| compound | case | functional | remark | infrared intensity per cell for polarization perpendicular to the surface [km/mol] |
|---|---|---|---|---|
| amorphous SiO2 surface with 4.1 OH groups per nm² | band of the rock of CH3 bonded to Si (the highest in wavenumber of 3 such; 2 modes per cell) at the reacting site after the step O-H* + SiMe3(NC4H8) → O-SiMe2(NC4H8)* + CH4, cell covering 1.5 square nanometres | rev-vdW-DF2 | not checked against measurements; one small patch, and a learned potential made the glass; the product may have lower forms | 24 |